- freestanding corundum-type Al2O3 (α phase, R-3c) nanosheet with (01-12) faces and a thickness of 8 cation layers, (hkl) relative to a 4.8 Å × 4.8 Å × 13.0 Å cell, 2 × 2 in-plane supercell, adsorbate-free, 1 La on Al sites per 97 Å² cell, dopants in the slab's central layers: LDA on r2SCAN+rVV10 geometries (remark: not checked against measurements) solution energy (taking up hexagonal La2O3 and giving off corundum) 3.715 eV per La, magnitude of the change on doping in the vacuum-level step 0.29 eV